3C-SiC (F-43m), Ca on C's site, charge +2, Ca relaxed off the site, no free-carrier scattering, 1e20 defects/cm³
functional: r2SCAN + T-matrix and Boltzmann transport
remark: this method missed its lab check on dopants that give free carriers
mode-averaged phonon scattering rate at 2 THz due solely to defect-induced mass disorder: 0.069 ns⁻¹
mode-averaged phonon scattering rate at 3 THz due solely to defect-induced mass disorder: 0.40 ns⁻¹
mode-averaged phonon scattering rate at 4 THz due solely to defect-induced mass disorder: 1.5 ns⁻¹
mode-averaged phonon scattering rate at 6 THz due solely to defect-induced mass disorder: 14 ns⁻¹
mode-averaged phonon scattering rate at 8 THz due solely to defect-induced mass disorder: 66 ns⁻¹
mode-averaged phonon scattering rate at 12 THz due solely to defect-induced mass disorder: 28 ns⁻¹